Simulation summary

sphalerite ZnSe, interstitial Li (Li_i), dopant-favourable growth limit, μ_Li − μ_Li(elemental) = -1.29 eV | r2SCAN with HSE06 band edges (remark: a lower state may be missing; not checked against measurements) | charge-state +1 formation energy (EF at the VB maximum) -0.88 eV | E_form (EF at midgap) 0.33 eV
Si(100)-(2×1) slab with one OH at the same end of every dimer in a row and one H at the opposite end, Ga atom (bonded to 3 C, and to O of the surface) of intact adsorbed GaMe3, surface coverage 0.85 nm⁻² | PBEsol ΔSCF on r2SCAN+rVV10 geometries (remark: not checked against measurements) | Ga 2p3/2 core-level shift (CLS) from gallium coordinated to 3 C in an isolated GaMe3 molecule -2.32 eV
single copper solute atom on a substitutional site 3.0 Å below the (100) surface of molybdenum | BEEF-vdW on rescaled rev-vdW-DF2 geometries (remark: the same calculation in rev-vdW-DF2 missed its lab check on pure metals) | energy to replace one molybdenum atom with copper using the elemental solids as reservoirs 1.06 eV | impurity segregation energy, E(this site) − E(same site type 4.6 Å deep) -0.24 eV
Na adatom on free-standing single-layer 1H-MoS2 with a 21.8° tilt boundary of 5- and 7-fold rings containing Mo-Mo bonds | r2SCAN+rVV10 (remark: not checked against measurements) | through-sheet diffusion barrier from where the atom lands 4.71 eV
a single W adatom on W(110) with Mn in a quarter of its top layer | transition-state theory on r2SCAN+rVV10 with PBEsol's prefactor (remark: not checked against measurements; the added element's arrangement is assumed; the prefactor is assumed, and may be tenfold off) | exchange rate per path with a surface atom at 25 °C 1e-34 s⁻¹ | exchange rate per path with a surface atom at 100 °C 2.1e-25 s⁻¹ | exchange rate per path with a surface atom at 250 °C 8.4e-15 s⁻¹ | exchange rate per path with a surface atom at 400 °C 6.4e-09 s⁻¹
diamond-cubic Ge, substitutional Al impurity neighboring a substitutional As impurity (Al_Ge–As_Ge), at the measured lattice, charge 0, atom: As with 1 Al at 2.48 Å and 3 Ge at 2.48 Å, part of the defect | PBEsol ΔSCF on r2SCAN geometries (remark: such values missed their lab check; one k-point can split like atoms by about 0.3 eV; less sure, as charge may have moved towards the hole) | As 3d BE shift referenced to the arsenic-on-germanium defect with charge +1 -0.44 eV
gas-phase reaction between ZrCl4 and SiH3 yielding ZrCl3 and SiH3Cl by abstraction | PW6B95-D3(BJ)//ωB97X-D3(BJ) (remark: the same calculation in ωB97M-V missed its lab check on transition metals' reaction enthalpies) | ΔH_rxn at 298 K 21.3 kJ/mol
surface reaction HCOOH_ads → HCO_ads + OH_ads over Cu(111) | rev-vdW-DF2 (remark: not checked against measurements) | reaction energy with each species adsorbed separately 0.87 eV